{"formula": "Hf₃Zr₂Al₂Si₂", "sg": "P2₁/c", "xc": "r²SCAN", "energy of cohesion [eV atom⁻¹]": 5.84, "DOS(EF) [per eV per atom]": 0.668}
{"formula": "Fe₇NbSe₁₆", "sg": "R3̄", "xc": "r²SCAN", "energy of cohesion [eV atom⁻¹]": 3.57}
{"formula": "Sc₃₀Ta₆(CN)N₃₅", "sg": "Cm", "case": "no spin", "xc": "r²SCAN", "energy of cohesion [eV atom⁻¹]": 6.77, "DOS(EF) [per eV per atom]": 0.166}
{"formula": "BaPt₂SnBi", "sg": "P2₁/m", "xc": "r²SCAN", "energy of cohesion [eV atom⁻¹]": 4.57, "DOS(EF) [per eV per atom]": 0.448}